Computed values

We ran ωB97M-V//ωB97X-D3(BJ) on the gas-phase protolysis Mo(CH2CHCH2)Cp(CO)2 + CH3CH(CH3)OH → Mo(CH3CH(CH3)O)Cp(CO)2 + CH3CHCH2 (remark: this method missed its lab check on transition metals' reaction enthalpies) and found that its enthalpy change of the reaction at 298 K is 45.2 kJ mol⁻¹, its Gibbs free energy of reaction at 100 °C and 1 bar is 38.2 kJ mol⁻¹, its Gibbs free energy of reaction at 200 °C and 1 bar is 37.2 kJ mol⁻¹, its Gibbs free energy of reaction at 300 °C and 1 bar is 36.4 kJ mol⁻¹ and its Gibbs free energy of reaction at 400 °C and 1 bar is 35.7 kJ mol⁻¹.
When the gas-phase protolysis Pt(acac)2 + (CH3)3CNH2 → Pt((CH3)3CNH)(acac) + Hacac (Hacac: acetylacetone (enol), acac: acetylacetonate) is calculated with r2SCAN-D4//ωB97X-D3(BJ) (remark: the same calculation in ωB97M-V missed its lab check on transition metals' reaction enthalpies), the enthalpy change of the reaction at 298 K is 136.5 kJ mol⁻¹.
We ran PW6B95-D3(BJ)//ωB97X-D3(BJ) on the gas-phase formation of WH4F2 and SiH3F from WH3F3 and SiH4 via ligand exchange (remark: not checked against measurements) and found that its enthalpy change of the reaction at 298 K is -2.9 kJ mol⁻¹.
When the oxidative addition reaction Ir(CH2CHCH2)(CO)2 + HI → IrH(CH2CHCH2)I(CO)2 in the gas phase is calculated with PW6B95-D3(BJ)//ωB97X-D3(BJ) (remark: the same calculation in ωB97M-V missed its lab check on transition metals' reaction enthalpies; the path may end in a higher isomer of the product), the enthalpy change of the reaction at 298 K is -103.8 kJ mol⁻¹.
We ran ωB97M-V//ωB97X-D3(BJ) on the gas-phase formation of SiBr3Cl and SiBrCl3 from SiBr4 and SiCl4 via ligand exchange (remark: not checked against measurements) and found that its enthalpy change of the reaction at 298 K is 1.2 kJ mol⁻¹, its Gibbs free energy of reaction at 100 °C and 1 bar is -8.0 kJ mol⁻¹, its Gibbs free energy of reaction at 200 °C and 1 bar is -10.6 kJ mol⁻¹, its Gibbs free energy of reaction at 300 °C and 1 bar is -13.3 kJ mol⁻¹ and its Gibbs free energy of reaction at 400 °C and 1 bar is -15.9 kJ mol⁻¹.
When the gas-phase protolysis Ni(EtCp)2 + HI → Ni(EtCp)I + EtCpH (EtCpH: 1-ethylcyclopentadiene) is calculated with r2SCAN-D4//ωB97X-D3(BJ) (remark: the same calculation in ωB97M-V missed its lab check on transition metals' reaction enthalpies), the enthalpy change of the reaction at 298 K is -12.3 kJ mol⁻¹.
When Ti(N(CH3)2)4 + SiH2Cl2 → Ti(N(CH3)2)3(SiHCl2) + HN(CH3)2 (silylation, gas phase) is calculated with ωB97M-V//ωB97X-D3(BJ) (remark: not checked against measurements), the enthalpy change of the reaction at 298 K is 53.7 kJ mol⁻¹, the Gibbs free energy of reaction at 100 °C and 1 bar is 51.7 kJ mol⁻¹, the Gibbs free energy of reaction at 200 °C and 1 bar is 51.2 kJ mol⁻¹, the Gibbs free energy of reaction at 300 °C and 1 bar is 50.7 kJ mol⁻¹ and the Gibbs free energy of reaction at 400 °C and 1 bar is 50.2 kJ mol⁻¹.
When the homogeneous gas-phase protolytic reaction between Zr(NH2)F3 and NH3 producing Zr(NH2)2F2 and HF is calculated with PW6B95-D3(BJ)//ωB97X-D3(BJ) (remark: the same calculation in ωB97M-V missed its lab check on transition metals' reaction enthalpies), the enthalpy change of the reaction at 298 K is 112.6 kJ mol⁻¹.
We ran CCSD(T)//ωB97X-D3(BJ) on the gas-phase ligand exchange ZrH3F + SiH4 → ZrH4 + SiH3F (remark: not checked against measurements) and found that its enthalpy change of the reaction at 298 K is 128.1 kJ mol⁻¹.
When the gas-phase protolysis Ni(tmeda)Cl2 + (CH3)2NNH2 → Ni(CH3N(CH3)NH)(tmeda)Cl + HCl (tmeda: tetramethylethylenediamine) is calculated with PW6B95-D3(BJ)//ωB97X-D3(BJ) (remark: the same calculation in ωB97M-V missed its lab check on transition metals' reaction enthalpies; a ground state's spin is unsure), the enthalpy change of the reaction at 298 K is 129.4 kJ mol⁻¹.
We ran ωB97M-V//ωB97X-D3(BJ) on the gas-phase addition MoOCl3 + N2H4 → Mo(NH2NH)(OH)Cl3 (remark: not checked against measurements) and found that its enthalpy change of the reaction at 298 K is -47.3 kJ mol⁻¹, its Gibbs free energy of reaction at 100 °C and 1 bar is 23.5 kJ mol⁻¹, its Gibbs free energy of reaction at 200 °C and 1 bar is 42.1 kJ mol⁻¹, its Gibbs free energy of reaction at 300 °C and 1 bar is 60.2 kJ mol⁻¹ and its Gibbs free energy of reaction at 400 °C and 1 bar is 78.1 kJ mol⁻¹.
We ran PBE0-D3(BJ)//ωB97X-D3(BJ) on the gas-phase silylation MoBr4 + SiHCl3 → Mo(SiCl3)Br3 + HBr (remark: not checked against measurements) and found that its enthalpy change of the reaction at 298 K is 74.4 kJ mol⁻¹.
When the gas-phase formation of In(CH3)2Cl and Al(CH3)2Cl from In(CH3)Cl2 and Al(CH3)3 via ligand exchange is calculated with CCSD(T)//ωB97X-D3(BJ) (remark: not checked against measurements), the enthalpy change of the reaction at 298 K is -46.9 kJ mol⁻¹.
We ran r2SCAN-D4//ωB97X-D3(BJ) on the Pt(CH2CHCH2)2 + SiH3N(CH3)2 → Pt(CH2CHCH2)(N(CH3)2) + SiH3CH2CHCH2 ligand-transfer reaction in the gas phase (remark: not checked against measurements) and found that its enthalpy change of the reaction at 298 K is 80.0 kJ mol⁻¹.
We ran ωB97M-V//ωB97X-D3(BJ) on the gas-phase abstraction Sc(Me-amd)3 + CH3 → Sc(CH3NC(CH2)NCH3)(Me-amd)2 + CH4 (Me-amd: N,N'-dimethylacetamidinate) (remark: this method missed its lab check on transition metals' reaction enthalpies) and found that its enthalpy change of the reaction at 298 K is -33.4 kJ mol⁻¹, its Gibbs free energy of reaction at 100 °C and 1 bar is -37.2 kJ mol⁻¹, its Gibbs free energy of reaction at 200 °C and 1 bar is -38.3 kJ mol⁻¹, its Gibbs free energy of reaction at 300 °C and 1 bar is -39.5 kJ mol⁻¹ and its Gibbs free energy of reaction at 400 °C and 1 bar is -40.6 kJ mol⁻¹.
When the gas-phase protolysis TaCl5 + CH3C(O)OH → Ta(CH3C(O)O)Cl4 + HCl is calculated with r2SCAN-D4//ωB97X-D3(BJ) (remark: the same calculation in ωB97M-V missed its lab check on transition metals' reaction enthalpies), the enthalpy change of the reaction at 298 K is -39.1 kJ mol⁻¹.
We ran r2SCAN-D4//ωB97X-D3(BJ) on the gas-phase oxidative addition IrCp + CH3OH → IrH(CH3O)Cp (remark: the same calculation in ωB97M-V missed its lab check on transition metals' reaction enthalpies; strong spin-orbit coupling is left out) and found that its enthalpy change of the reaction at 298 K is -291.3 kJ mol⁻¹.
When the gas-phase protolysis TaHF4 + H2 → TaH2F3 + HF is calculated with PW6B95-D3(BJ)//ωB97X-D3(BJ) (remark: the same calculation in ωB97M-V missed its lab check on transition metals' reaction enthalpies), the enthalpy change of the reaction at 298 K is 175.2 kJ mol⁻¹.
We ran PBE0-D3(BJ)//ωB97X-D3(BJ) on the gas-phase formation of Rh(CH3)(CO)2 and Ga(CH2CHCH2)(CH3)2 from Rh(CH2CHCH2)(CO)2 and Ga(CH3)3 via ligand exchange (remark: not checked against measurements) and found that its enthalpy change of the reaction at 298 K is 160.1 kJ mol⁻¹.
When the homogeneous gas-phase protolytic reaction between NbHF4 and H2 producing NbH2F3 and HF is calculated with CCSD(T)//ωB97X-D3(BJ) (remark: the same calculation in ωB97M-V missed its lab check on transition metals' reaction enthalpies), the enthalpy change of the reaction at 298 K is 160.5 kJ mol⁻¹.
We ran CCSD(T)//ωB97X-D3(BJ) on the gas-phase oxygen transfer IrCp + N2O → IrOCp + N2 (remark: the same calculation in ωB97M-V missed its lab check on transition metals' reaction enthalpies; strong spin-orbit coupling is left out) and found that its enthalpy change of the reaction at 298 K is -534.7 kJ mol⁻¹.
We ran ωB97M-V//ωB97X-D3(BJ) on O + Zn(C2H5)2 → OH + Zn(C2H4)(C2H5) (abstraction, gas phase) and found that its enthalpy change of the reaction at 298 K is -41.0 kJ mol⁻¹, its Gibbs free energy of reaction at 100 °C and 1 bar is -50.5 kJ mol⁻¹, its Gibbs free energy of reaction at 200 °C and 1 bar is -53.3 kJ mol⁻¹, its Gibbs free energy of reaction at 300 °C and 1 bar is -56.4 kJ mol⁻¹ and its Gibbs free energy of reaction at 400 °C and 1 bar is -59.5 kJ mol⁻¹.
We ran CCSD(T)//ωB97X-D3(BJ) on the gas-phase silylation MoOCl3 + SiH2Cl2 → MoO(SiHCl2)Cl2 + HCl (remark: not checked against measurements) and found that its enthalpy change of the reaction at 298 K is 54.4 kJ mol⁻¹.
We ran CCSD(T)//ωB97X-D3(BJ) on Nb(CH3)3Cl2 + OH → Nb(CH2)(CH3)2Cl2 + H2O (abstraction, gas phase) (remark: the same calculation in ωB97M-V missed its lab check on transition metals' reaction enthalpies; a species has a lower, rearranged form) and found that its enthalpy change of the reaction at 298 K is -88.3 kJ mol⁻¹.